According to vdW-DF2, monoclinic Fe₃CoPdPt (P2/m) (SL with (m, n) = (2, 2)) has a density of states within about 0.4 eV of the Fermi level of 0.826 states/eV per atom, a spin polarisation near the Fermi level of -30.03 % and a largest spin moment on one atom of 2.755 μB.